Calculated properties

AlGaIn2Sb4 [P-42m, tetragonal] by DFT-PBE (remark: doubtful: the k-mesh, or the interpolation on it, may be too coarse) -> longitudinal sound velocity vl (polycrystalline) 3.626 km s⁻¹, isotropic aggregate VS 1.933 km s⁻¹, θD from elastic constants 199.9 K
B2 CoFe, at 4.5 GPa by DFT-PBEsol -> mean density of states in a window of roughly ±0.2 eV centred on EF 0.736 states/eV per atom, Fermi velocity averaged over the Fermi surface 3.809 10⁵ m/s, electron spin polarization in an energy window around EF -57.87 %, largest local magnetic moment (spin contribution) 2.715 μB; vs measured: Fe0.5Co0.5 (B2, Pm-3m) at ambient pressure: ordered moment 3 μB (for Fe, ordered alloy, approximate value, polarised neutron diffraction)
HfN6Nb4Ta [Pm, monoclinic], -3.6% uniaxial strain along [010], other dimensions held by DFT (r2SCAN) -> mean NN distance 2.179 Å, smallest first-neighbour distance of niobium 2.163 Å, maximum first-shell bond length around niobium 2.243 Å
Hf2LaNaO6 [P4/mmm, tetragonal] by MACE-MPA-0+D3(BJ) (machine-learned potential) (remark: without LO-TO splitting) -> top zone-centre optical mode 808 cm⁻¹
LaLuO3 [P3m1], +1.5% biaxial strain in the (0001) plane by PBE+D3(BJ) -> calculated energy gap 4.05 eV; vs measured: unstrained LaLuO3 (perovskite, Pnma): optical gap 5.6 eV
T2-Al2C2Mg, -1.6% biaxial strain in the (11-20) plane by DFT-PBEsol -> calculated energy gap 1.56 eV
NiAgCuAl [F-43m] by EAM (force field) (remark: without LO-TO splitting) -> top zone-centre optical mode 235 cm⁻¹
CrMn2O6Sb [P21/c, monoclinic] by PBE+U -> formation energy per atom -2.07 eV/atom